DFT results

- PdPtSi (F-43m): BLYP ΔE_f -0.53 eV/atom
- Ti2PtAuIn2 (#187): rSCAN V/N 17.9 Å³ per atom
- In4Al2NSb5 (#6): PET-OMat-S (machine-learned potential) V/N 30.3 Å³ per atom
- AgCuHgGeSe4 (I-4), +1% biaxial strain in the (100) plane: HSE06 computed band gap 0.38 eV
- KRbAg2O4 (Amm2): PBEsol V/N 20.0 Å³ per atom
- ZrGeO4 (#141): MGGAC computed band gap 5.52 eV
- LaTaO4 (#12), at the lattice parameters of LuTaO4: PBEsol computed E_g^dir 3.970 eV
- In3Ga2Al2As7 (#119): PET-OMAD-S (machine-learned potential) (remark: without LO-TO splitting) highest-frequency Γ mode without LO–TO splitting 359 cm⁻¹